Computed values

r2SCAN predicts that the point defect Na_Sr in Sr2Rh3Sn [No. 166] (1 in every 8 substituted) has a near-Fermi-level density of states (DOS, window half-width ≈ 0.4 eV) of 0.602 states/eV per atom.

PBEsol gives CoPt2Ni3 [No. 164] a net spin moment of 0.73 μB/atom.

rVV10 gives the point defect V_Se^{0} (site 3 of 7) in NbW3Se7Te [No. 156] (48-atom simulation cell, with respect to the elemental phases) a defect formation energy of 3.25 eV.

PBEsol gives Ti3NbNiCu3 [Pmm2] a volume per atom of 13.9 Å³/atom.

HSE06 gives the (110) surface plane of barium fluorosilicate (BaSiF6) [No. 225] (15.1-Å-thick slab) a specific surface energy of 0.50 J/m2.

PET-OMat-S (machine-learned potential) gives CaYAuAg [No. 216] a bulk modulus B of 58 GPa.

r2SCAN predicts that calcium metasilicate-walstromite has an enthalpy of formation of -3.26 eV/atom. Experimentally, it has a formation enthalpy of -390.6 kcal/mol, or -3.388 eV/atom (wollastonite, 298 K).

PET-MAD-S 1.6 (machine-learned potential) predicts that SrPd2SnP [No. 42] has a volume per atom of 20.8 Å³/atom.

PBEsol predicts that the point defect V_Sn^{0} in PbSn2SSe2 [No. 139] (30-atom simulation cell, with respect to the elemental phases) has a defect formation energy of 0.87 eV.

HSE06 predicts that the point defect Fe_Mn in stannite-type CuMn2InSe4 (1 in every 8 substituted) has a computed maximum bandgap in the neighbourhood of the Fermi energy of 1.903 eV, a computed energy separation between the highest filled and lowest empty states of 1.903 eV, a cell spin magnetic moment of 1 μB and a highest spin moment of any atom of 4.510 μB.

rVV10 predicts that Mo2Se3Te [No. 6] has an enthalpy of formation of -0.43 eV/atom.

PBEsol gives a neutral Al-on-Ru antisite in RuPtZnAl [F-43m] (32-atom cell, from the pure elements) a defect formation energy of 0.38 eV.

r2SCAN gives the (010) surface of Pd3Cu2In [Cmmm] (12.3 Å film) a near-Fermi-level density of states (DOS, window half-width ≈ 0.2 eV) of 0.272 states/eV per atom.

LC-ωPBE predicts that the point defect V_K^{0} in K2RuBr6 [No. 12] (36-site supercell) (remark: doubtful) has a computed maximum bandgap in the neighbourhood of the Fermi energy of 5.389 eV and a computed energy separation between the highest filled and lowest empty states of 5.389 eV.

PBEsol predicts that SrAuP [No. 36] has an arithmetic mean of the Voigt and Reuss shear moduli of 22.94 GPa, an aggregate Young's modulus Y (VRH) of 59.09 GPa, a ν_H of 0.288, an aggregate compressional wave velocity V_P of 3.244 km/s, a polycrystalline shear wave velocity of 1.770 km/s and a Debye temperature from elastic wave velocities of 204.2 K.

sX-LDA gives a (010)-oriented MgZnS2 surface [No. 26] (20.3-Å-thick slab) an E_vac − E_VBM of 6.85 eV.

LDA predicts that a neutral Bi-on-Se antisite in ScBiSe [P4/nmm] (24-atom cell) has a near-Fermi-level density of states (DOS, window half-width ≈ 0.4 eV) of 0.491 states/eV per atom.

DD-RSH-CAM gives Cs2GeF2Br3Cl [No. 42] a computed E_g of 5.78 eV.

r2SCAN+D3(BJ)-ATM gives the point defect V_Sc^{0} (12-fold site) in Sc6RuP2 [No. 157] (27-site supercell) a near-Fermi-level density of states (DOS, window half-width ≈ 0.4 eV) of 0.824 states/eV per atom.

r2SCAN predicts that the point defect Au_Ni^{0} in Ni2AuGa [No. 123] (32-site supercell) has a near-Fermi-level density of states (DOS, window half-width ≈ 0.4 eV) of 0.389 states/eV per atom.

PBEsol predicts that a (110)-oriented NbPtSi surface [No. 62] (8.2-Å-thick slab) has a near-Fermi-level density of states (DOS, window half-width ≈ 0.2 eV) of 0.688 states/eV per atom.

HSE06 predicts that the (010) surface plane of sodium nickel oxide (NaNiO2) [No. 14] (13.5-Å-thick slab) has a net spin moment of 0.25 μB/atom.

HSE12s predicts that the (001) surface of Ga-III [I4/mmm] (11.2 Å film) (remark: doubtful) has a near-Fermi-level density of states (DOS, window half-width ≈ 0.2 eV) of 0.345 states/eV per atom.

PET-OMat-S (machine-learned potential) predicts that the point defect V_Al^{0} (14-fold site) in LuFe4Al8 [No. 139] (26-atom simulation cell, with respect to the elemental phases) has a defect formation energy of 2.10 eV.